Crystal & System & Theory & Remark & Thermodynamic charge transition level ε(+1/0) above the valence-band maximum of bixbyite In2O3 [eV] \\
\hline
W_In-H complex near the amorphous Al2O3/bixbyite In2O3(001) interface & 0.9 Å inside the bixbyite In2O3 layer, measured from interface 1 & HISS & one site in one model; one charge is only metastable; the same calculation in HSE06 missed its lab check & 4.11 \\